DFT results

When PtNiRh6 [Cmmm] is calculated with PBEsol, the atomic volume is 13 Å³/atom.

When RuYPO [P4/nmm] (+1% biaxial strain in the (001) plane) is calculated with SevenNet-0 (machine-learned potential), the atomic volume is 16 Å³/atom.

We ran r²SCAN+rVV10 on Sn2BiNi4Sb [I4/mmm] and found that its atomic volume is 18 Å³/atom.

We ran rVV10 on VBr3 [C2/m] and found that its atomic volume is 27 Å³/atom.

We ran HSE06 on CdAg2SiS3Te [Cm] (+0.8% biaxial strain in the (001) plane) and found that its atomic volume is 25 Å³/atom.

When ZrBa2GeO6 [P4/mmm] (P4/mmm order with 33% unlike pairs) is calculated with rigid-ion Morse (force field), the atomic volume is 13 Å³/atom.

We ran r²SCAN on In2CS [P-4m2] and found that its atomic volume is 21 Å³/atom.

When In3Ga5N5As3 [Pm] is calculated with PBEsol, the atomic volume is 17 Å³/atom.